Calculations on an ordered monolayer of the carboxylic acid C19H38O2 (R-COOH → RCOO* + ½ H2, R = octadecyl) on pristine Nb(110) with BEEF-vdW on rev-vdW-DF2 geometries (remark: this kind of calculation missed its lab check; at one density or more, a carboxylate has bent over, and binds through its carbon too) yield a surface coverage that minimizes the energy per molecule (out of 3.72, 4.34 and 5.21) of 3.72 molecules/nm².

With B3LYP-D4/C-PCM, we obtain for the Si-Si bond of the silicon cluster model SiH3-SiH3 undergoing oxidation by H2O2 in aqueous solution (no supplementary explicit waters, 1 mol·L⁻¹ etchant, one-step oxidation pathway) (remark: this method missed its lab check) a free energy rise between the two structures that determine the ωB97M-V barrier (25 °C) of 167.9 kJ mol⁻¹.